{"formula": "amorphous TiO2 with 4.1 OH per 100 Å² of surface", "case": "reaction HfCp(OMe)3 → Hf(C5H5)(OMe)2* + OMe* (HfCp(OMe)3 = (cyclopentadienyl)trimethoxohafnium), 1.46 nm² cell", "xc": "ωB97M-V//r2SCAN+rVV10", "remark": "not checked against measurements; one patch of a glass that a learned potential made", "reaction energy (from the separated reactants to the adsorbed products) [eV]": -1.80}